At the HSE level, a lanthanum–aluminum defect pair (LaHf–AlZr) in ordered Hf0.5Zr0.5O2 in Pc, #7 (polar orthorhombic phase, Hf and Zr in alternate (001) planes, charge -1, spin 1/2, about C1 symmetry, nucleus: O with 1 O at 2.11 Å, 1 Zr at 2.12 Å and 2 Hf at 2.13 to 2.17 Å, 2.11 Å from the atom with the most spin) (remark: this charge is never the stable one) shows a principal ¹⁷O hyperfine value (smallest in size) of 2.24 MHz, a principal ¹⁷O hyperfine value (middle in size) of 3.05 MHz, a principal ¹⁷O hyperfine value (largest in size) of -226 MHz and a core-polarization part of the isotropic ¹⁷O hyperfine coupling of 65.2 MHz.
At the r2SCAN ΔSCF on r2SCAN+rVV10 geometries level, a C atom (in C5H7O2; bonded to O and 2 C, and to Rh of the surface; one of 2 alike) of the adsorbed product of the step Cu(acac)2 → Cu(acac)* + acac* on bare Rh(111) (coverage 1.01 per nm²) (remark: its lab check passed, but had no case like this; the product may have lower forms) shows a core-level C 1s binding energy (from the Fermi level, calibrated to one measured line) of 284.95 eV.